DFT results

## V_S–F pair near the amorphous HfO2/1L WS2 heterointerface, 1.5 Å inside the WS2 monolayer, measured from interface 1
HSE06+D3(BJ) results
remark: one site in one model; includes a wider rearrangement of the stack; its depth differs with its charge; not checked against measurements
binding energy (positive if bound) relative to interstitial F 0.9 Å into the amorphous HfO2 (Fermi level at the CBM of monolayer WS2): -1.15 eV